1. α-CaF₂, oxygen dopant on a fluorine site neighboring a hydrogen interstitial (O_{F}–Hᵢ), q = 0, C3v: PBEsol at r2SCAN's lattice d(H–O) at the defect 0.975 Å, d(H···F) from the defect H to the closest acceptor it faces 2.302 Å
2. cluster of 3 Co atoms on the bare TaC(100) surface, lowest total energy among the structures sampled, no cluster-surface reaction: r2SCAN+rVV10 (remark: this method missed its lab check; its magnetic state differs between methods; the reference is hcp Co, though this method puts fcc lower) formation energy per atom relative to the bulk metal 1.15 eV
3. TiGeSb (space group P4/nmm), r2SCAN structure: r2SCAN + Boltzmann transport with a constant relaxation time (remark: this method missed its lab check on Hall coefficients for a constant mean free path; a component's sign depends on the scattering that is assumed; so anisotropic that a polycrystal's value can lie far from the mean) weak-field ordinary Hall coefficient at 295 K with the magnetic field along the a axis -0.875 ×10⁻¹⁰ m³/C, low-field ordinary Hall coeff. (295 K, B ∥ c, n-type negative) 2.39 ×10⁻¹⁰ m³/C, ordinary Hall effect (OHE) coefficient averaged over orientations at 295 K (weak field, negative for electrons) 0.215 ×10⁻¹⁰ m³/C
4. rock-salt AlN co-doped with 8.33 at.% Mg and 8.33 at.% Hf (cation basis), no applied stress, one SQS realization with cell contents Al₄₀Mg₄Hf₄N₄₈: HSE06 on r2SCAN+rVV10 geometries (remark: this method missed its lab check) calculated energy gap (counting any defect levels) 3.40 eV
5. decomposition CH₂OH* → HCHO* + H* over Ni-terminated δ-Ni₂Si(100), indexed with b < a < c: RPBE//rev-vdW-DF2 barrier height from the adsorbed reactant to the transition state 0.77 eV
6. H-terminated Si(001)-(2×1) except at the reaction site, reaction Si2H6(g) → SiH3* + SiH3* (dissociative adsorption) at the two atoms of one dimer (bare Si and bare Si), A = 2.36 nm² per surface cell: HSE06-D3(BJ)//r2SCAN+rVV10 with a CCSD(T) cluster correction (remark: not checked against measurements) E_ads before reaction (negative = bound) -0.45 eV, E_rxn (product vs. separated reactants) -2.76 eV
7. polar Pca2_1 Hf₀.₅Zr₀.₅O₂(001) slab between the (110) faces of two platinum electrodes shorted together, 8 cation planes thick, ordered alloy, fcc Pt strained to fit the film, abrupt single-domain model, polarization counted from cubic fluorite, polarized from bottom to top, with one O moved from the film's outermost layer into the electrode at the bottom interface, one per 79 Å², neutral cell, planes counted from the interface that the polarization points away from: r2SCAN+rVV10 (remark: not checked against measurements; the electrode is strained by up to 5.7%; an electrode reconstructed; the defect is spread over several sites) average cation Bader charge in cation layer 1 2.57 e, average cation Bader charge in cation layer 2 2.67 e, average cation Bader charge in cation layer 3 2.67 e, average cation Bader charge in cation layer 4 2.67 e, average cation Bader charge in cation layer 5 2.67 e, average cation Bader charge in cation layer 6 2.67 e
8. free pair of neutral gallium and tellurium atoms, lowest-lying state found, central collision (b = 0), energy in the centre-of-mass frame: scalar-relativistic r2SCAN (remark: not checked against measurements) minimum internuclear distance at a collision energy of 1000 eV 0.648 Å, minimum internuclear distance at a collision energy of 3000 eV 0.4625 Å
9. Ruddlesden-Popper-type Sr₂TiO₄ with 1 La and 1 Al substituting for Sr and Ti, respectively, per 4 formula units, lowest arrangement found, stress-free, space group Pmm2, the ideal Ruddlesden-Popper cell's axes a ≤ b: PBEsol on r2SCAN+rVV10 geometries (remark: not checked against measurements) mean Z*aa(Ti) 6.53 e, average Born dynamical charge of Ti along b 6.53 e, site-averaged BEC of Ti along c 4.98 e, mean Z*aa(Al) 3.81 e, average Born dynamical charge of Al along b 3.81 e, site-averaged BEC of Al along c 3.04 e
10. the reactant complex of the gas-phase oxidative addition NiCl2 + NH3 → NiH(NH2)Cl2, triplet: ωB97M-V//ωB97X-D3(BJ) (remark: not checked against measurements) enthalpy change from the free reactants at 298 K -122.6 kJ mol⁻¹
11. gas-phase negative ion formation via e⁻ + CoHCl₂ → CoCl₂⁻ + H: r2SCAN-D4//ωB97X-D3(BJ) (remark: not checked against measurements) 0 K thermochemical threshold energy -0.95 eV
12. OH-terminated α-quartz SiO₂(0001) (geminal silanols, 9.7 OH/nm²), etch step (*O)2SiF2 + HCl(g) + H2O(g) → (*O)SiClF2 + *OH + H2O(g) (HCl breaking the Si-O back bond, with H2O as the proton's relay), simulation cell of 1.44 nm²: HSE06-D3(BJ)//r2SCAN+rVV10 (remark: r2SCAN+rVV10 missed its lab check on barriers; a higher saddle may lie on the way; the saddle covers only a later part of the step) ΔETS vs. isolated reactants 0.61 eV
13. SrMgPt intermetallic (space group Pnma, no. 62), geometry optimized at the r²SCAN level, axis convention b < a < c: DFT (r2SCAN) average Fermi velocity 6.72 ×10⁵ m/s
14. MnP-type NiSi (space group Pnma), Ir on Ni's site: DFT-PBEsol (remark: not checked against measurements) P_min, lowest principal value of the elastic dipole tensor Pij (P > 0 for expansion) 5.8 eV, middle principal value of the elastic dipole tensor Pij (positive = expands the crystal) 6.3 eV, largest principal value of the elastic dipole tensor (positive for lattice expansion) 7.7 eV
15. Be-doped, O-deficient tetragonal ZrO₂ (P42/nmc) with Be on 3.12% of cation sites and compensating vacancies on 1.56% of O sites, coherent with the (001) plane of the polar phase at +2% biaxial strain, in its own most stable orientation, one SQS supercell (Zr₃₁BeO₆₃): r2SCAN+rVV10 (remark: not checked against measurements; the tetragonal cell is distorted, and is tetragonal only on average) shortest lattice parameter of the pseudocubic cell 5.055 Å, intermediate edge length of the pseudocubic cell 5.179 Å, longest edge of the pseudocubic cell 5.375 Å
16. a free-standing (101) film of 4 cation layers cut from anatase (I41/amd) TiO2, 2×1 cell, with 2 H2O taken up on each face per 39 Å² cell: one-shot HSE06 on r2SCAN+rVV10 orbitals and geometries (remark: not checked against measurements; sensitive to the arrangement of H) ΔIP vs. bare film (bulk VBM reference, mean of both surfaces) -1.10 eV
17. gas-phase WOBr₃ fragmenting into WOBr₂ and atomic bromine: B2GP-PLYP-D3(BJ)//ωB97X-D3(BJ) (remark: not checked against measurements; a ground state's spin is unsure) energy required to break the bond at T = 0 K 3.37 eV
18. CH3F adsorbed on Ir(211): rev-vdW-DF2 (remark: this method missed its lab check) ΔE_ads (negative for stable adsorption) -0.34 eV, ΔEf (vs. CH₄(g), HF(g), H₂(g)) 0.78 eV
19. zinc-blende GeSi, iron dopant on a germanium site (FeGe): hybrid DFT (HSE06) (remark: a further charge may be stable; this method missed its lab check) maximum stable charge state, q_max 0.00 e
20. diamond-cubic Ge (space group Fd3̄m, no. 227), potassium interstitial (Kᵢ): DD-RSH-CAM nearest-neighbour K–Ge distance, charge state +1 2.66 Å
21. bare RuAl(110), intact adsorbed AlMe3, coverage 1.00 per nm²: r2SCAN on r2SCAN+rVV10 geometries work function of the adsorbate-covered surface 4.32 eV
22. gaseous BiMe⁺, doublet, cation of: methylbismuth: ωB97X-D3(BJ) Bi–C interatomic distance 2.182 Å
23. gaseous NbEtCl4, name: tetrachloro(ethyl)niobium: B2GP-PLYP-D3(BJ)//ωB97X-D3(BJ) (remark: not checked against measurements) VIE 9.98 eV, adiabatic ionization energy 8.61 eV, EA (vertical) 2.21 eV, adiabatic electron affinity Eea 2.60 eV, vertical detachment energy (VDE) of the anion 2.83 eV
24. h-BN (space group P63/mmc), Cl on N's site: r2SCAN+rVV10 number of unpaired electrons (q = +2) 0.0, number of unpaired electrons (q = +1) 1, number of unpaired electrons (q = 0) 0.0, number of unpaired electrons (q = -2) 0.0, Cl site-projected magnetic moment inside the PAW augmentation sphere, defect charge +1 0.07 Bohr magnetons
25. diffusion of the Sc self-interstitial along the coincidence interface of Al3Sc(111) with Ti-terminated TiN(111), 1:4 heterointerface supercell, azimuthal angle 0°, misfit strain of -3.4% and -3.4% accommodated in TiN: DFT (r2SCAN) (remark: this method missed its lab check; an idealized interface; a path might leave an antisite behind; may depend on the cell's width; the defect's lowest form includes an antisite, and might come apart) lowest-direction migration energy relative to bulk 0.12 eV, migration barrier in the easiest direction minus the bulk's, plus the segregation energy -0.35 eV
26. β-Ga₂O₃ (space group C2/m, no. 12), boron dopant on a gallium site (BGa), Ga(tet) site, q = 0, off-center B, N_def = 1e20 cm⁻³, isotropic average: PBEsol (partly with r2SCAN force constants) + T-matrix and Boltzmann transport (remark: the same calculation in r2SCAN missed its lab check) lattice thermal conductivity at room temperature with a boundary scattering length of 20 nm 5.13 W/(m K), lattice thermal conductivity at room temperature with a boundary scattering length of 100 nm 8.05 W/(m K), lattice thermal conductivity at room temperature with a boundary scattering length of 1000 nm 11.9 W/(m K)
27. aqueous oxidation of the Ge-H bond of GeH(GeH3)2-H (a cluster model of germanium) by peracetic acid with HF, extra explicit H2O: 3, etchant: 1 M and preassociated, oxidation: single-step: ωB97M-V/C-PCM//B3LYP-D4 (remark: this method missed its lab check; B3LYP-D4 and ωB97M-V disagree, so the saddle may be misplaced; probably too high, as this functional overestimates saddles with a long O-O bond; ωB97M-V's barriers for Ge and SiGe are far above those from measured etch rates) free energy of activation ΔG_act (25 °C, max. rise from reactants or any prior minimum) 145.6 kJ mol⁻¹, log10 of the pseudo-first-order Eyring rate constant per bond in s⁻¹ at 25 °C and 1 mol/L preassociated etchant -12.7
28. sinoite (Si₂N₂O), nitrogen antisite on the oxygen site neighboring a hydrogen interstitial (N_{O}–Hᵢ), -1 charge state, S = 1/2, symmetry close to Cs: DD-PBE0 on HSE06 geometries (remark: this charge is never the stable one) total spin population on the H atoms 0.08 electrons, total spin population on the N atoms 0.29 electrons, total spin population on the O atoms 0.09 electrons, total spin population on the Si atoms 0.53 electrons
29. Mo₂N(001) slab (β phase, Mo/N termination) with MoCl₂ adsorbed: r2SCAN+rVV10//rev-vdW-DF2 (remark: the same calculation in rev-vdW-DF2 missed its lab check) formation energy with Mo(s), HCl(g) and H₂(g) as reference states -2.88 eV
30. adsorbed Ru atom on Al/Ru-terminated Ru₂Al₃(112) (Os₂Al₃ type), without reconstruction, thermodynamically most stable termination: DFT (r2SCAN) (remark: not checked against measurements; a lower path may exist; uses lower magnetic states in which it wasn't relaxed; this ideal face wouldn't be stable in equilibrium) attempt frequency ν0 (Vineyard) across [1̄10] 4.9 THz, magnitude of the imaginary frequency at the saddle point, across [1̄10] 1.8 THz
31. Fd-3m silicon host with aluminum impurities at 3.12% occupancy of the Si site (1.5×10²¹ cm⁻³), regularly spaced neutral dopants, constrained to the pristine r2SCAN cell, no SO coupling: DFT (r2SCAN) (remark: not checked against measurements) hole Fermi energy (Ev − EF) with the acceptors replaced by host atoms and their holes compensated by jellium 0.394 eV
32. Cu(111) with adsorbed AlH₂: RPBE//rev-vdW-DF2 (remark: the same calculation in rev-vdW-DF2 missed its lab check; some starts fell apart, so it may be short-lived) energy of formation from Al(s) and H₂(g) 0.11 eV